Simulation summary

- lithium niobite (LiNbO2), -2% uniaxial strain along [11-20]: r2SCAN+D3(BJ)-ATM (remark: without LO-TO splitting) highest optical phonon frequency at Γ 731 cm^-1
- monoclinic Ti2TaW5 intermetallic [No. 12], +1.5% biaxial strain in the (001) plane: r2SCAN meta-GGA (remark: without LO-TO splitting) highest optical phonon frequency at Γ 294 cm^-1